DFT results

We ran r²SCAN on a Zn atom (bonded to 3 O and 1 H; to 4 O without the defect; 1.85 Å from the defect) at an O vacancy holding one H (charge +1; as H on metal; the missing O was bonded to 4 Zn; nearest metals Zn at 1.8 Å, Zn at 1.9 Å, Zn at 2.6 Å, Zn at 2.7 Å and Zn at 3.1 Å) in amorphous Ga-Zn oxide (Ga:Zn = 1:5) (remark: not checked against measurements; a learned potential made the glass; without the cell's charged background, about 0.2 eV higher per unit of positive charge; with the core hole its sign may differ) and found that its initial-state Zn 1s binding-energy shift (relative to its element's mean in the defect-free film) is 0.62 eV and its initial-state Zn 1s binding-energy shift (relative to the same atom without the defect) is 0.48 eV. We ran rev-vdW-DF2 on the splitting of H2* into 2 H* on NiAl(110) terminated by both Al and Ni, with H precoverage of 14.9 per nm² (0.94 nm² cell) (remark: this method missed its lab check on clean surfaces' barriers; DFT didn't follow the whole path; it binds differently on the clean surface) and found that its energy of the transition state less that on the clean surface, both relative to the gas is 0.15 eV. We ran r²SCAN on Mo migration by the interstitial mechanism in V2AlC (P63/mmc) and found that its magnetic moment of Mo (at the transition state) is 0 μB, its relaxation volume (at the transition state) is 20.1 Å³, its shortest Mo-Al distance (at the transition state) is 2.35 Å and its shortest Mo-V distance (at the transition state) is 2.44 Å. When an O atom (bonded to 3 Ga; 2.88 Å from the defect) at interstitial H (charge +1; as a hydroxyl; nearest metals Ga at 2.3 Å, Ga at 2.5 Å, In at 2.5 Å, Ga at 2.6 Å and Ga at 3.0 Å) in amorphous In-Ga-O with In:Ga = 1:5 is calculated with r²SCAN (remark: not checked against measurements; a learned potential made the glass; without the cell's charged background, about 0.2 eV higher per unit of positive charge; with the core hole its sign may differ), the initial-state O 1s binding-energy shift (relative to its element's mean in the defect-free film) is 0.30 eV and the initial-state O 1s binding-energy shift (relative to the same atom without the defect) is 0.03 eV. When the recoil ejection of Cl from the surface of hydroxylated α-Al2O3(0001), with 15.3 bridging OH per nm², then modified (OH replaced by Cl: 0.7 per nm²) (kick along the outward normal to the Cl atom, which has 1 Cl-Al bond to the surface and is outermost, 1.37 nm² cell at 0 K, one trajectory after a recoil of 6.358 eV) is calculated with r2SCAN molecular dynamics, the gain in potential energy (at 8.8 fs) is 0.22 eV, the gain in potential energy (at 17.8 fs) is 0.57 eV, the gain in potential energy (at 26.8 fs) is 0.90 eV, the gain in potential energy (at 37.3 fs) is 1.35 eV, the gain in potential energy (at 46.3 fs) is 1.77 eV and the gain in potential energy (at 56.8 fs) is 2.22 eV. We ran optB88-vdW//rev-vdW-DF2 on C6H6 adsorbed on Rh(100) (remark: the same calculation in rev-vdW-DF2 missed its lab check) and found that its adsorption energy (negative if bound) is -2.76 eV and its formation energy (against CH4(g) and H2(g)) is 3.52 eV. When a Si dangling bond (backed by two Si and one O) near the interface of Al2O3 on Si(001) (0.6 Å into the Si from interface 1, the upper (001) face of Si against Al2O3, total charge 0, reaction: among the atoms of Si-H + HCl, a step that breaks Si-H and O-H and forms Si-Cl, Al-O and H-H) is calculated with RPBE (remark: one path at one site in one model; not checked against measurements), the energy of the initial state relative to the neutral passivated site alone and HCl in the gas is 1.00 eV. When Ir diffusing by the vacancy mechanism in cubic Al1 Ru1 (Pm-3m) (on Ru's site, paired with a vacancy of Ru) is calculated with RPBE on r2SCAN geometries (remark: the same calculation in r2SCAN missed its lab check), the activation energy of diffusion at a fixed vacancy concentration is 2.37 eV. We ran r2SCAN on HSE06 geometries on Ca on Hf's site in monoclinic HfO2 (P21/c) (charge -1, spin 1/2, about C1 symmetry, nucleus: O with 2 Hf at 2.09 to 2.20 Å and 1 Ca at 2.28 Å, with the most spin) (remark: this charge is never the stable one) and found that its quadrupole coupling eQVzz/h of ¹⁷O is -13.0 MHz and its net spin on the atom (in its Voronoi cell) is 0.730 electrons. When a Si vacancy near the interface of SiO2 on relaxed Si0.75Ge0.25(001) (3.8 Å into the Si0.75Ge0.25 from interface 1, at a site bonded to 1 Ge + 3 Si, Fermi level at the VBM of Si0.75Ge0.25, against Si) is calculated with HISS (remark: one site in one model; includes a wider rearrangement of the stack; the carrier is trapped on other atoms nearby; its rebonding leaves an atom further out short of a bond; the defect moves or rebonds away from this site; not checked against measurements), the formation energy (charge -2) is 5.40 eV. We ran r2SCAN+rVV10//rev-vdW-DF2 on the reaction NH3* → NH2* + H* on Mo(110) with 1.1 toluene per nm² preadsorbed (1.75 nm² cell) (remark: the same calculation in rev-vdW-DF2 missed its lab check on clean surfaces' barriers; the clean surface's cell may differ in width) and found that its energy of the transition state less that on the clean surface, both relative to the gas is 0.10 eV. When a Ga atom (bonded to 5 O; 2.86 Å from the defect) at an O vacancy holding two H (charge 0; as two H on metals; the missing O was bonded to 1 In, 1 Ga and 1 Zn; nearest metals Zn at 2.1 Å, Ga at 2.2 Å, In at 2.6 Å, Ga at 2.8 Å and Zn at 3.1 Å) in amorphous mixed oxide of indium, gallium and zinc in the atomic proportions 1:4:1 is calculated with HSE06 on r2SCAN geometries (remark: such values missed their lab check; a learned potential made the glass), the quadrupole coupling C_Q of ⁷¹Ga is -12.7 MHz. When interstitial H (charge -1) in amorphous In-Zn-O with In:Zn = 1:2 is calculated with r²SCAN (remark: not checked against measurements; a learned potential made the glass; without the cell's charged background, about 0.2 eV higher per unit of positive charge; with the core hole its sign may differ; some sites may ionize in a larger cell; some sites aren't minima in HSE06; some sites include a lasting rearrangement of the glass; most sites probably have a lower form), the initial-state O 1s binding-energy shift (averaged over the O within 4 Å of the defect, relative to the same atoms without it, mean over 28 sites) is -0.11 eV, the initial-state O 1s binding-energy shift (averaged over the O within 4 Å of the defect, relative to the same atoms without it, lowest of 28 sites) is -0.29 eV and the initial-state O 1s binding-energy shift (averaged over the O within 4 Å of the defect, relative to the same atoms without it, highest of 28 sites) is 0.05 eV. We ran harmonic transition-state theory on rev-vdW-DF2 on the elementary step CHCHCC* → C2H2* + C2* on CoSi2(110) with mixed Co/Si termination (remark: this method missed its lab check on barriers) and found that its log10 of the forward rate constant in s⁻¹ (200 °C) is 1.5, its log10 of the forward rate constant in s⁻¹ (300 °C) is 3.6, its log10 of the forward rate constant in s⁻¹ (400 °C) is 5.1 and its log10 of the backward rate constant in s⁻¹ (300 °C, per site at unit coverages) is 4.9. When a He interstitial in cubic C1 Ta1 (Fm-3m) (most stable site, He next to 4 C and 4 Ta) is calculated with r²SCAN (remark: rough, from a coarse k-mesh), the relaxation volume is 5.8 Å³. We ran transition-state theory on rev-vdW-DF2//r2SCAN+rVV10 on the reaction Et* + H* → C2H6 (ligand's removal by adsorbed hydrogen; following C2H6 → Et* + H*) on clean (110) surface of Ta (1.23 nm² cell) (remark: not checked against measurements) and found that its log10 of the rate constant of crossing the barrier in s⁻¹ (100 °C) is -9.8, its log10 of the rate constant of crossing the barrier in s⁻¹ (200 °C) is -4.8, its log10 of the rate constant of crossing the barrier in s⁻¹ (300 °C) is -1.6 and its log10 of the rate constant of crossing the barrier in s⁻¹ (400 °C) is 0.7. When Y incorporated on the Hf sublattice in Hf1 O4 Zr1 (Pc) (net spin 2 μB at charge +1 and 1 μB at charge 0, in a metastable form at charge 0) is calculated with HSE06 + one-dimensional multiphonon theory (remark: the same atoms are lower as another defect; the host also self-traps holes; from an extrapolated curve; such values missed their lab check badly, and real capture can be far faster), the direct multiphonon capture cross-section at 150 K (hole capture at charge 0) is 4.5e-15 cm². We ran r2SCAN+rVV10 on SiHMe3 adsorbed on bare Cu2O(111) (coverage 0.81 per nm², intact) (remark: at best metastable, as a reacted form is lower in r2SCAN+rVV10) and found that its deformation energy of the surface is 0.18 eV, its deformation energy of the adsorbate is 0.18 eV, its interaction energy of the deformed adsorbate and surface is -1.52 eV and its nonlocal dispersion term of the adsorption energy is -0.36 eV. When Si self-diffusion along the Σ9 (114)[1-10] symmetric tilt grain boundary in diamond-cubic Si (charge 0) is calculated with DD-PBE0 (remark: not checked against measurements; not relaxed in its magnetic state), the activation energy in the easiest direction minus the bulk's is -1.54 eV. When an unsupported (100) film with a thickness of 3.08 nm, made of cubic N1 Ta1 (Fm-3m) (14 atomic layers) is calculated with PBEsol on rescaled r2SCAN geometries (remark: partly reconstructed from the ideal cut), the density of states at the Fermi level is 0.401 states/(eV atom). We ran r2SCAN on HSE06 geometries on an Al–Y defect pair (Al_Ge–Y_Ge) in quartz-type GeO2 (charge -1, spin 1/2, about C1 symmetry, nucleus: Ge with 4 O at 1.71 to 1.75 Å, 3.58 Å from the atom with the most spin) and found that its quadrupole coupling eQVzz/h of ⁷³Ge is 21.3 MHz and its net spin on the atom (in its Voronoi cell) is -0.001 electrons. When the etch step (*NH)2(*O)Si(OH) + HCl(g) → (*NH)2(*O)SiCl + H2O(g) (HCl replacing OH) on NH2/OH/NH-terminated a-Si2N2O (1.7, 3.4 and 3.4 groups/nm², respectively) (at the Si that starts bonded to O at 1.62, O at 1.66, N at 1.70 and N at 1.73 Å, whose 1.62 Å bond breaks, 1.18 nm² cell) is calculated with HSE06-D3(BJ)//r2SCAN+rVV10 (remark: not checked against measurements; its edge-sharing tetrahedra may be unusually reactive; one patch of a glass that a learned potential made; one site of one small amorphous model; the surface is metastable, as it has a lower form), the reaction energy (from the separated reactants to the separated products) is 0.14 eV, the reaction energy (from the separated reactants to the adsorbed products, before desorption) is -0.26 eV and the desorption energy of the gaseous product is 0.40 eV. We ran r2SCAN+rVV10 on a surface O atom (bonded to 3 Zr, and to B of the adsorbate; 0.8 Å below the adsorbate-free surface's top heavy atom) beside intact adsorbed BCl3 on hydroxylated (-111) surface of monoclinic ZrO2 with 4.5 bridging OH groups per nm² (coverage 0.75 per nm²) (remark: a bond of the surface opens) and found that its shortest bond length O-Zr is 2.36 Å, its longest bond length O-Zr is 2.39 Å and its bond length O-B (to the adsorbate) is 1.40 Å. When the reaction O-H* + TiCp(NMe2)3 → O-Ti(NMe2)3* + CpH (first ligand exchange) on hydroxylated anatase TiO2(001), OH_t density = 4.7 nm⁻² (t = terminal) (1.28 nm² cell) is calculated with HSE06-D3(BJ)//r2SCAN+rVV10 (remark: not checked against measurements), the reaction energy (from the separated reactants to the separated products) is -0.84 eV and the reaction energy (from the separated reactants to the separated products, at the best site found) is -1.19 eV. We ran r²SCAN on Ti on W's site in 2H-WS2 (P63/mmc) (2H polytype, at the measured lattice, charge 0, atom: Ti with 6 S at 2.40 Å, part of the defect) and found that its Bader charge of Ti (ground state) is 1.59 e. When a shorted capacitor of monoclinic (P21/c) ZrO2 (001) between Ir(110) electrodes (8 cation planes thick, clamped to the polar phase's lattice, twofold axis a along the polar phase's long axis, fcc Ir strained to fit the film, abrupt single-domain model) is calculated with r2SCAN+rVV10 (remark: not checked against measurements), the out-of-plane zero-field polarization of the structure in the film's middle (counted from cubic fluorite) is 0.0 μC/cm², the electric displacement field in the film's middle is 0.0 μC/cm² and the out-of-plane strain in the film's middle (relative to the bulk at the same in-plane lattice) is 0.9 %. We ran optB86b-vdW on a vertical stack of monolayer ZrS2 (top) and polar monolayer CuInP2Se6 (bottom) (√3×√3 on 1×1 cells, rotated by 30°, the polar layer strained to fit, the polar layer's dipole towards ZrS2, which lies on its side with the Cu) (remark: not checked against measurements; rough, as the gap is nearly or fully closed) and found that its electrostatic potential step (vacuum above minus below) is 0.116 V. We ran TASK on an O vacancy with added N near the interface of orthorhombic HfO2(100) on amorphous SiO2 (0.7 Å into the orthorhombic HfO2 from interface 1) (remark: one site in one model; the defect moves or rebonds away from this site; includes a wider rearrangement of the stack; its depth differs with its charge; the same calculation in HSE06 missed its lab check) and found that its transition level above valence band of orthorhombic HfO2 (+5/+3) is 1.51 eV. We ran ωB97M-V/C-PCM//B3LYP-D4 on the aqueous cleavage of the Hf-O bond of Hf(OH)3-OHf(OH)3 (a cluster model of HfO2) by water (6 further explicit waters, in pure water, hydrolysis) (remark: this method missed its lab check; the metal has fewer neighbors than in many solids, so may react far more easily than its film; the metal may hold too few waters; ωB97M-V's barriers on metals are below measured ones; forms with a further bridge, which can be much lower, were left out) and found that its Gibbs energy barrier at 25 °C (largest rise from the reactants or any minimum reached first) is 41.9 kJ/mol and its log10 of the Eyring rate per bond in s⁻¹ (25 °C, in pure water) is 5.5. When a Ga atom (bonded to 4 O; 3.35 Å from the defect) at interstitial H (charge -1; as H on metal; nearest metals Ga at 1.5 Å, Ga at 1.7 Å, Ga at 2.9 Å, In at 3.0 Å and In at 3.3 Å) in amorphous In-Ga-O with In:Ga = 1:1 is calculated with r²SCAN (remark: such values missed their lab check; a learned potential made the glass; usually not the lowest form at this charge), the quadrupole coupling C_Q of ⁷¹Ga is -11.3 MHz and the field-gradient asymmetry η is 0.55. We ran RPBE on r2SCAN geometries on the recoil ejection of ZnF from the surface of OH-terminated a-InGaZnO4, reconstructed, then dosed with HF at 3.4 nm⁻² (kick along the outward normal to the group ZnF as a whole with ligands that it shared with its neighbours, which has 3 Zn-O and 1 F-Zn bonds to the surface and whose Zn lies 1.29 Å below the highest atom, 1.16 nm² cell at 0 K) (remark: not checked against measurements; a learned potential made the glass) and found that its frozen-atom removal energy (to take neutral ZnF far away with every atom frozen) is 5.82 eV. When the band of the antisymmetric Hf-Cl stretch of Cl bonded to Hf and In (one mode per cell) at the reacting site after the step HfCl4 → HfCl3* + Cl* on bare InP(110) (1.5 nm² cell) is calculated with rev-vdW-DF2 (remark: not checked against measurements; the product may have lower forms), the infrared intensity (per cell, field normal to the surface) is 0.9 km/mol.